formula; symmetry; system; method; remark; result
monoclinic BiSbSeTe2; C2/m; freestanding sheet, 2 layers thick; HSE06@PBE; -; electron affinity 4.30 eV
beta-germanium(IV) nitride; -; (0001) facet, 4.6 Å thick film; DFT (LDA); -; surface energy 2.47 J/m2
hexagonal TiSiC2; P6_3mc; As at the C position (AsC) (next to 1 Si and 3 Ti), 1 of 16 replaced; PBE0; doubtful; calculated widest gap near the Fermi level 1.321 eV
tetragonal LaFeSi; P4/nmm; (100) facet, 10.1 Å thick film; DFT (LDA); doubtful: it includes the strain energy of another functional's geometry; surface energy 1.64 J/m2
FeB-type titanium monosilicide; Pnma; (100) facet, 6.5 Å thick film; DFT-PBEsol; -; surface energy 2.55 J/m2
wurtzite magnesium selenide; P6_3mc; -; DFT-PBEsol; -; highest zone-centre vibration of the computed cell 289.2 cm⁻¹
monoclinic IrRh2Al3; C2/m; -; DFT-PBEsol; without LO-TO splitting; highest zone-center phonon frequency 359 cm-1
tetragonal tungsten disilicide; -; (001) facet, 7.8 Å thick film; DFT (LDA); -; density of states within about 0.2 eV of the Fermi level 0.620 states/eV per atom
rutile-type silicon dioxide; -; N at the O position (NO), 1 of 16 replaced; DFT (LDA); -; "net spin moment of the cell 1 μB; largest spin moment on one atom 0.526 μB"
Ta2Mo2SSe7; P3m1; neutral Mo vacancy (site 1 of 2), 36-atom cell; PBE+D3(BJ); -; density of states within about 0.4 eV of the Fermi level 0.631 states/eV per atom
orthorhombic GaAl5AsP5; Pmm2; neutral P antisite on the Al site (PAl) (next to 1 As and 3 P), calculated in a cell of 24 atoms; hybrid DFT (HSE06); -; "calculated widest gap near the Fermi level 0.861 eV; calculated gap between filled and empty levels 0.139 eV; largest spin moment on one atom 0.000 μB"
alpha-quartz beryllium fluoride; -; (0001) facet, 5.3 Å thick film; DFT (LDA); -; electron affinity 2.13 eV
hexagonal TaWS4; P-6m2; Sb at the S position (SbS) (next to 3 W), 1 of 16 replaced; PBE+D3(BJ); doubtful; density of states within about 0.4 eV of the Fermi level 0.473 states/eV per atom
TaGe2; P6222; (0001) surface, 6.7 Å film; DFT-PBE; -; density of states within about 0.2 eV of the Fermi level 0.938 states/eV per atom
rock-salt RbF; Fm-3m; (001) surface, 16.8 Å film; HSE06@PBE; -; ionization energy 7.45 eV
monoclinic GeSi2; C2/m; (001) facet, H-terminated 19.2 Å slab; HSE06@PBE; -; calculated smallest direct gap 1.474 eV
hexagonal Na6MnTe4; P6_3mc; Sb at the Te position (SbTe) (7-fold site), 6.25% Sb-doped; DFT-PBEsol; -; "net spin moment of the cell 19 μB; largest spin moment on one atom 3.988 μB"
tetragonal RuIr; P4/mmm; (110) facet, 5.7 Å thick film; DFT (LDA); -; density of states within about 0.2 eV of the Fermi level 1.414 states/eV per atom
trigonal Ti2HfCN2; P-3m1; vanadium at the Ti position, 1 of 8 replaced; DFT-PBE; -; density of states within about 0.4 eV of the Fermi level 0.324 states/eV per atom
trigonal Al5GaP6; P31m; -; DFT-PBE; -; "highest zone-centre vibration of the computed cell 426.8 cm⁻¹; energy of mixing from GaP and AlP in the P63mc structure 1.567 meV/atom"
Sc3Al2N5; R-3m; neutral Al vacancy, 40-atom cell; DFT-PBE; doubtful: the moment doesn't fit the electron count, so bands are partly filled on this k-mesh; "calculated widest gap near the Fermi level 0.451 eV; calculated gap between filled and empty levels 0.000 eV"
tetragonal HfTiGe2O8; I-4m2; -; DFT-PBE; -; "lattice constant a 6.576 Å; lattice constant c 6.267 Å"
tetragonal TiTaRu2; P4/mmm; -; PET-MAD-S 1.6 (machine-learned potential); -; volume 15.3 Å³/atom
tetragonal KH2N; P4_2/ncm; (100) facet, 5.0 Å thick film; DFT-PBEsol; -; electron affinity 1.42 eV